CoAg (P6_3/mmc, hexagonal), ferromagnetic order
functional: SCAN
remark: doubtful: it includes the strain energy of another functional's geometry
enthalpy of formation: 0.40 eV per atom

CeO2 (I41/amd)
functional: PBEsol
enthalpy of formation: -3.24 eV per atom
experiment: CeO2 (Fm-3m): formation enthalpy = -1088.7 kJ/mol (298 K)

Ta3Mo3Al2C4 (P3m1)
functional: PBE
remark: doubtful: it includes the strain energy of another functional's geometry
enthalpy of formation: -0.42 eV per atom

LaMnAsBi (I4/mmm, tetragonal)
functional: r²SCAN
remark: doubtful: it includes the strain energy of another functional's geometry
enthalpy of formation: -0.81 eV per atom